DFT results

hydroxylated monoclinic HfO2(-111), with 2.3 terminal OH and 2.3 bridging OH per nm², Cl atom (bonded to Ge; accepting an H bond from O; one of 3 alike) of intact adsorbed GeCl4, coverage 0.76 per nm² / r2SCAN on r2SCAN+rVV10 geometries (remark: at best metastable, as a reacted form is lower) / Bader charge on Cl in the ground state: -0.60 e / final-state Bader charge of Cl, including the core-hole charge: 0.06 e / adsorbate's uptake of Bader electrons in response to core ionisation (overstates the charge transfer): 0.20 / spread of initial-state Cl 2p3/2 binding-energy shifts over like sites (maximum minus minimum): 0.41 eV